{"compound": "formation of SiF(SiH3)3 and SiH4 from HF and Si(SiH3)4 in aqueous solution", "system": "1 M undissociated species in pure water, implicit solvent only", "method": "ωB97M-V/SMD//B3LYP-D4", "remark": "checked against only a few measurements; the continuum hydrates HF too weakly", "ΔG of reaction (25 °C) [kJ mol⁻¹]": -78.7, "electronic energy of reaction [kJ mol⁻¹]": -68.6}
{"compound": "phenol adsorbed on Si0.5Ge0.5(100)-(2×1), with one H on each dimer atom", "system": "molecular adsorption, coverage 0.82 nm⁻²", "method": "ωB97M-V//r²SCAN+rVV10", "remark": "not checked against measurements; one random arrangement of the alloy", "electronic adsorption energy ΔE_ads, exothermic negative [eV]": -0.43}
{"compound": "OH-terminated monoclinic HfO2(001) (7.6 bridging OH nm⁻²)", "system": "loss peak (mostly the O-H stretch of OH bonded to two Hf) in the infrared difference spectrum (after less before, reacting groups only, field normal to the surface, 20 cm-1 line width) of the step O-H* + SiMe3(NMe2) → O-SiMe3* + HNMe2, slab model with a cell area of 1.1 nm²", "method": "r²SCAN+rVV10", "remark": "such values missed their lab check in r2SCAN+rVV10; the product may have lower forms", "ν̃_harm [cm⁻¹]": 3819}
{"compound": "porous low-k organosilicate glass (SiCOH) with two methyl groups per three Si atoms (simulated as Si27C18O45H54)", "system": "one He atom", "method": "r²SCAN on r²SCAN+rVV10 geometries", "remark": "not checked against measurements; the glass is a bond-switching model", "solution energy E_sol at the lowest-energy site (gas-phase reference, negative = bound, median over 5 simulation cells) [eV]": 0.00}
{"compound": "wurtzite GaN", "system": "substitutional Fe impurity at the Ga site adjacent to a N-site vacancy, charge +2, spin 2, about Cs symmetry, nucleus: Ga with 4 N at 1.92 to 1.95 Å, 3.24 Å from the atom with the most spin", "method": "HSE06 hybrid DFT", "remark": "the isotropic part lacks core polarization", "A_iso(⁶⁹Ga) [MHz]": 14.9, "b(⁶⁹Ga) (axial hf term, A∥ = a + 2b) [MHz]": 1.24}
{"compound": "YAl3N4", "space_group": "#8", "system": "substitutional La impurity at the Y site, ordered alloy", "method": "r2SCAN meta-GGA", "number of unpaired spins in charge state +1": 1, "number of unpaired spins in charge state 0": 0.0}
{"compound": "tetragonal (P42/nmc) ZrO2 with Al on 6.25% of the cation sites and compensating vacancies on 1.56% of the O sites", "system": "clamped to the polar phase's (001) plane at -2% biaxial strain, in its own lowest orientation, one quasi-random Zr30Al2O63 cell", "method": "r²SCAN+rVV10", "mean Born effective charge on Al atoms [e]": 3.26, "mean Born effective charge on Zr atoms [e]": 5.39, "mean Born effective charge on O atoms [e]": -2.67}
{"compound": "aqueous reaction CH3C(O)OOH + H15FOSi10 (SMILES O[Si]1(F)[SiH]2[SiH2][SiH]3[SiH2][SiH]([SiH2]2)[SiH2][SiH]1[SiH2]3) → CH3COOH + H15FO2Si10 (SMILES O[Si]1(F)O[SiH]2[SiH2][SiH]3[SiH2][SiH]([SiH2]2)[SiH2][SiH]1[SiH2]3)", "system": "1 M undissociated species in pure water, implicit solvent only", "method": "LC-ωPBE-D3(BJ)/SMD//B3LYP-D4", "remark": "checked against only a few measurements", "ΔG of reaction (25 °C) [kJ mol⁻¹]": -510.2}
{"compound": "homogeneous gas reaction VOCl3 + H2O → V(OH)2Cl3 (addition route)", "method": "ωB97X-D3(BJ)", "Hirshfeld charge on V in the product [e]": 0.45}
{"compound": "non-crystalline SiO2 with 4.1 surface OH groups per square nanometer", "system": "reaction O-H* + Ru(EtCp)2 → O-Ru(EtCp)* + EtCpH (Ru(EtCp)2 = bis(ethylcyclopentadienyl)ruthenium) at a full inhibitor layer of CF3COOH (bound by CF3COOH + OH* → C2O2F3* + H2O; 3.4 per nm²), lateral cell area 1.45 nm², under 10 Pa of gas", "method": "transition-state theory on optB88-vdW//r²SCAN+rVV10", "remark": "not checked against measurements; a higher saddle may lie on the way; crowded by its periodic images; from a constrained structure, not a true saddle; one patch of a glass that a learned potential made; the separated products may be too high; the slab has a lower form; with estimated vibrations", "common logarithm of the net per-site reaction rate in s⁻¹ at 150 °C, competition from other reactions ignored": -33.0, "common logarithm of the net per-site reaction rate in s⁻¹ at 250 °C, competition from other reactions ignored": -27.3, "common logarithm of the net per-site reaction rate in s⁻¹ at 350 °C, competition from other reactions ignored": -23.4}
{"compound": "non-crystalline In–Ga–Zn oxide with [In]:[Ga]:[Zn] = 4:2:3", "system": "O atom (bonded to 2 In and 1 Zn; 3.50 Å from the defect) at interstitial H (charge -1; as H on metal; nearest metals In at 1.7 Å, In at 2.4 Å, In at 3.1 Å, Zn at 3.3 Å and Zn at 3.6 Å)", "method": "HSE06 on r²SCAN geometries", "remark": "such values missed their lab check; a learned potential made the glass; usually not the lowest form at this charge; the sign means little, as η is near 1", "electric quadrupole coupling constant C_Q of the O-17 nucleus [MHz]": -3.51}
{"compound": "W(001)/orthorhombic Hf0.5Zr0.5O2/W(001) stack with 6.0 extra O atoms per nm²", "system": "W atom (bonded to 2 O at 1.96 to 2.54 Å and 8 W at 2.68 to 3.30 Å; in the electrode's outer plane that the polarization points towards) in a stack", "method": "LAK ΔSCF on r²SCAN geometries", "remark": "atoms' shifts narrowly missed their lab check; one small model of the interface; the stack has a lower, rebuilt form", "W 4f7/2 core-electron binding energy (CEBE) from the Fermi level, with one-line calibration to experiment [eV]": 31.33, "shift in W 4f binding energy from its average over the electrode's interior tungsten atoms [eV]": 0.30}